Computed values

CdSSeZn (P3m1), +2% biaxial strain in the (0001) plane by GGA-PBE → perpendicular strain ε_⊥ along the (0001) normal -1.381 %
CuSb2GaTe5 (P3m1), +2.4% biaxial strain in the (0001) plane by PBE+D3(BJ) → perpendicular strain ε_⊥ along the (0001) normal -2.714 %
W3ReS4Se4 (P3m1), -1% biaxial strain in the (0001) plane by r²SCAN+D3(BJ) → perpendicular strain ε_⊥ along the (0001) normal 0.691 %
ordered AlAs0.75Sb0.25 (R3m), -1% biaxial strain in the (0001) plane by GGA-PBE → perpendicular strain ε_⊥ along the (0001) normal 0.499 %
Zr2W2C3 (R3m), +1% biaxial strain in the (0001) plane by r²SCAN → perpendicular strain ε_⊥ along the (0001) normal -0.776 %
ClHNa2 (R-3m), -0.8% biaxial strain in the (0001) plane by GGA-PBEsol → perpendicular strain ε_⊥ along the (0001) normal 0.465 %
ordered Mg0.6Zn0.4O (R-3m), -4.5% biaxial strain in the (0001) plane by GGA-PBE → perpendicular strain ε_⊥ along the (0001) normal 2.367 %
ordered Na0.75Li0.25S (P-3m1), +1.2% biaxial strain in the (0001) plane by GGA-PBEsol → perpendicular strain ε_⊥ along the (0001) normal -0.378 %
AlGaO3 (R-3), -3% biaxial strain in the (0001) plane by GGA-PBEsol → perpendicular strain ε_⊥ along the (0001) normal 1.960 %
PbSi2CGe2 (P3m1), +1.6% biaxial strain in the (0001) plane by rVV10 → perpendicular strain ε_⊥ along the (0001) normal -0.218 %
CoPd (P-3m1), -2% biaxial strain in the (0001) plane by GGA-PBE (remark: not the ground state) → perpendicular strain ε_⊥ along the (0001) normal 1.591 %
GaInO4Zn (R3m), +1% biaxial strain in the (0001) plane by GGA-PBEsol → perpendicular strain ε_⊥ along the (0001) normal -0.982 %
CaGaLi (P-6m2), -0.8% biaxial strain in the (0001) plane by r²SCAN → perpendicular strain ε_⊥ along the (0001) normal 0.443 %
CNNbZr (R3m), +2% biaxial strain in the (0001) plane by GGA-PBEsol → perpendicular strain ε_⊥ along the (0001) normal -1.474 %
AlBN2 (P3m1), +1.5% biaxial strain in the (0001) plane by r²SCAN → perpendicular strain ε_⊥ along the (0001) normal -0.382 %
PtSnV2Se8 (P3m1), +1% biaxial strain in the (0001) plane by rev-vdW-DF2 → perpendicular strain ε_⊥ along the (0001) normal -1.095 %